The reaction O-H* + CoCp(CO)2 → O-Co(CO)2* + CpH (CoCp(CO)2 = dicarbonyl(cyclopentadienyl)cobalt) at a full inhibitor layer of bis(dimethylamino)dimethylsilane (bound by SiMe2(NMe2)2 + H* → SiC4H12N* + C2H7N; 2.1 per nm²) on amorphous SiO2 surface with an OH density of 4.1 nm⁻² (1.45 nm² periodic slab model) was studied in HSE06-D3(BJ)//r2SCAN+rVV10 (remark: not checked against measurements; one patch of a glass that a learned potential made; the slab has a lower form), where its apparent barrier (transition state vs. separated reactants) equals 1.83 eV, its E_TS − E_IS, with the adsorbed state as initial state (IS) equals 2.49 eV, its inhibitor-induced shift in transition-state energy (inhibited minus uninhibited surface, each at its best site) equals 0.78 eV, its energy change of reaction from isolated reactants to adsorbed products equals 1.10 eV and its reaction energy from the separated reactants to the separated products equals 1.75 eV. The reaction C8H18O3P* + H2O → OctPO3H2 + OH* at a full inhibitor layer of octylphosphonic acid (bound by OctPO3H2 → PC8H18O3* + ½ H2; 5.4 per nm²) on clean tungsten (110) surface (surface cell area 1.48 nm², p = 10 Pa) was studied in transition-state theory on r2SCAN+rVV10 (remark: this method missed its lab check on layers' densities and losses; with estimated vibrations), where its log10 of the frequency factor for reaction of the adsorbed molecule in s⁻¹ at 250 °C equals 13.4 and its log10(k/s⁻¹) from the adsorbed state at 250 °C equals 7.6. Within transition-state theory on r2SCAN+rVV10, the reaction O-[C3H9Si]* + GaMe3 → O-GaMe2* + [C3H9Si]Me (GaMe3 = trimethylgallium) at a full inhibitor layer of (dimethylamino)trimethylsilane (bound by SiMe3(NMe2) + H* → SiC3H9* + C2H7N; 2.5 per nm²) on amorphous HfO2 with 6.7 OH per nm² (1.19 nm² cell, gas at 10 Pa) (remark: not checked against measurements; one patch of a glass that a learned potential made; with estimated vibrations) is found to have a log10 of the frequency factor for reaction of the adsorbed molecule in s⁻¹ at 250 °C of 13.1 and a log10(k/s⁻¹) from the adsorbed state at 250 °C of -11.1. Within r2SCAN+rVV10, the reaction RuO4 → RuO3* + O* at a full inhibitor layer of butyltrihydroxysilane (bound by Si(nBu)(OH)3 → SiC4H11O3* + ½ H2; 5.4 per nm²), less one molecule per cell, on clean copper (111) surface (1.48 nm² periodic slab model) (remark: the inhibitors move aside, over an unknown barrier; the reference layer relaxed to a lower form) is found to have an interatomic distance between the reacting ruthenium and oxygen atoms at the transition state of 2.72 angstrom, an interatomic distance between the reacting ruthenium and copper atoms at the transition state of 3.18 angstrom and an interatomic distance between the reacting oxygen and copper atoms at the transition state of 1.90 angstrom. Mo(CO)6 adsorbed on a full inhibitor layer of butanal (bound by butanal → C4H7O* + ½ H2; 5.6 per nm²), less one molecule per cell, on clean TiN (100) facet (surface cell area 1.78 nm², p = 10 Pa) was studied in transition-state theory on optB88-vdW//r2SCAN+rVV10 (remark: not checked against measurements; with estimated vibrations), where its log10 θ_eq of the intact molecule at 250 °C, neglecting reactions equals -7.0. Within transition-state theory on r2SCAN+rVV10, the reaction [C6H5O]* + Hf(NMe2)4 → NMe2* + [C6H5O]Hf(NMe2)3* (Hf(NMe2)4 = tetrakis(dimethylamido)hafnium) at a full inhibitor layer of phenol (bound by phenol → C6H5O* + ½ H2; 2.5 per nm²), less one molecule per cell, on clean ruthenium (0001) surface (surface cell area 1.57 nm², p = 10 Pa) (remark: not checked against measurements; an unconfirmed saddle; with estimated vibrations) is found to have a log10 of the frequency factor for reaction of the adsorbed molecule in s⁻¹ at 250 °C of 8.6 and a log10(k/s⁻¹) from the adsorbed state at 250 °C of 2.3.